transition-state theory on r2SCAN+rVV10 (no better than guessing on published processes) gives the initial uptake of HfCl4 with no inhibitor on TiN(111), with a full layer of NH in the places of the next N versus amorphous SiO2 with 4.1 OH per nm² (precursor supplied at 10 Pa) (remark: this method missed its lab check on sticking probabilities; first steps on ideal surfaces, not a film's selectivity; one patch of a glass that a learned potential made; the slab has a lower form; this approach missed its lab check on selectivity) a log10 of the uptake rate on NH-covered TiN over that on SiO2 (150 °C) of 0.0, a log10 of the uptake rate on NH-covered TiN over that on SiO2 (250 °C) of 0.0 and a log10 of the uptake rate on NH-covered TiN over that on SiO2 (350 °C) of 0.0.